Computed values

LDA on r2SCAN+rVV10 geometries run on slab model of the antipolar orthorhombic Pbca HfO2 (001) surface (free-standing, 6 cation layers), indexed on a 10.0 × 5.2 × 5.0 Å cell, bare, doped with 2 N for O and 1 O vacancy per 52 Å² cell, dopants in the outermost cation layer (remark: the same calculation in r2SCAN+rVV10 missed its lab check; includes a rearrangement of a face with the dopants in the middle) finished: segregation energy relative to the middle of the film (negative if favorable) = -1.115 eV per N